Calculated properties

HISS predicts that Pb5SnTe6 (C2/m) (biaxially strained by +2.25% in the (100) plane, cell otherwise fixed) has a calculated smallest direct gap of 1.047 eV, an energy relative to the unstrained cell of 10.19 meV/atom and a mean in-plane stress, positive in tension of 2.046 GPa.
HSE gives ScTaN2 (P63/mmc) (remark: doubtful) a calculated smallest direct gap of 0.334 eV.
r²SCAN gives MgAg2SnS4 (P-42m) a calculated smallest direct gap of 0.941 eV.
DD-r²SCANH gives Li2Mg2TlGaO6 (C2) a calculated smallest direct gap of 4.738 eV.